{"formula": "glassy InGaZnO4", "case": "O atom (bonded to 1 In and 3 Zn; 2.56 Å from the defect) at interstitial H (charge -1; as H on metal; nearest metals Zn at 1.8 Å, Ga at 1.8 Å, In at 2.1 Å, In at 2.7 Å and Zn at 3.1 Å)", "xc": "HSE06 on r²SCAN geometries", "remark": "such values missed their lab check; a learned potential made the glass; usually not the lowest form at this charge; the sign means little, as η is near 1", "¹⁷O NMR quadrupolar coupling parameter C_Q [MHz]": 2.22}